DFT results

Crystal & Case & Method & Remark & Result \\
\hline
(0001) plane of low quartz (α-SiO$_2$) with a silanol number of 9.7 OH/nm² (all geminal) & ordered monolayer of the aminosilane C12H29NSi (O-H* + R-SiMe2(NMe2) → O-SiMe2R* + HNMe2, R = octyl), packing density 2.44 molecules/nm², 2 per supercell & BEEF-vdW on rev-vdW-DF2 geometries & not checked against measurements & SAM formation energy per molecule vs the unfunctionalized surface and gas-phase precursor (negative if exothermic) -0.88 eV \\
bare Mo(110) & ordered monolayer of the alkyne C10H18 (R-C≡CH → RCC* + ½ H2, R = octyl), 4.09 molecules per nm², 2 per cell & r2SCAN+rVV10 on rev-vdW-DF2 geometries & not checked against measurements & SAM formation energy per molecule vs the unfunctionalized surface and gas-phase precursor (negative if exothermic) -4.24 eV; Φ$_{bare}$ 4.77 eV \\
bare Cu2O(111) & ordered monolayer of the thiol C10H5F17S (R-SH → RS* + H*, R = 1H,1H,2H,2H-perfluorodecyl, H* on a surface anion), 1.61 molecules per nm², 1 per cell & BEEF-vdW on rev-vdW-DF2 geometries & not checked against measurements; a non-stoichiometric surface may be more stable; includes a rearrangement of the surface & SAM formation energy per molecule vs the unfunctionalized surface and gas-phase precursor (negative if exothermic) -2.45 eV \\
bare TiN(100) & ordered monolayer of the phosphonic acid C8H19O3P (R-PO(OH)2 → RPO3H* + ½ H2, R = octyl), 3.74 molecules per nm², 1 per cell & BEEF-vdW on rev-vdW-DF2 geometries & not checked against measurements & SAM formation energy per molecule vs the unfunctionalized surface and gas-phase precursor (negative if exothermic) -3.07 eV; Φ$_{bare}$ 3.15 eV \\
bare monoclinic HfO2(-111) & ordered monolayer of the phosphonic acid C10H6F17O3P (R-PO(OH)2 → RPO3H* + H*, R = 1H,1H,2H,2H-perfluorodecyl, H* on a surface anion), 2.29 molecules per nm², 1 per cell & rev-vdW-DF2 & not checked against measurements; protons moved, so the layer isn't quite the equation's product & SAM formation energy per molecule vs the unfunctionalized surface and gas-phase precursor (negative if exothermic) -4.26 eV; areal reaction energy ΔE/A (uncoated surface and gas as reference, ΔE < 0 favorable) -9.8 eV/nm² \\
pristine W(110) & ordered monolayer of the amine C18H39N (R-NH2 → RNH2*, R = octadecyl), packing density 4.04 molecules/nm², 2 per supercell & BEEF-vdW on rev-vdW-DF2 geometries & not checked against measurements & SAM formation energy per molecule vs the unfunctionalized surface and gas-phase precursor (negative if exothermic) -1.81 eV; Φ$_{bare}$ 5.07 eV \\
bare α-Al2O3(0001) & ordered monolayer of the sulfonic acid C4H10O3S (R-SO3H → RSO3* + H*, R = butyl, H* on a surface anion), 3.41 molecules per nm², 2 per cell & r2SCAN+rVV10 on rev-vdW-DF2 geometries & not checked against measurements & SAM formation energy per molecule vs the unfunctionalized surface and gas-phase precursor (negative if exothermic) -3.31 eV \\
bare Cu(100) & ordered monolayer of the carboxylic acid C12H24O2 (R-COOH → RCOO* + ½ H2, R = undecyl), 3.94 molecules per nm², 1 per cell & rev-vdW-DF2 & not checked against measurements & SAM formation energy per molecule vs the unfunctionalized surface and gas-phase precursor (negative if exothermic) -1.78 eV; areal reaction energy ΔE/A (uncoated surface and gas as reference, ΔE < 0 favorable) -7.0 eV/nm²; Φ$_{bare}$ 4.82 eV \\